Simulation summary

At the r2SCAN level, Nb₂Ta₈Hf in C2/m shows an electrons per atom (filled shells, Hf 5d) of 3.1, a band centre from the Fermi level (filled shells, Hf 5d) of -1.65 eV, an electrons per atom (filled shells, Ta 5d) of 4.0, a band centre from the Fermi level (filled shells, Ta 5d) of -1.68 eV, an electrons per atom (filled shells, Nb 4d) of 4.3 and a band centre from the Fermi level (filled shells, Nb 4d) of -1.73 eV.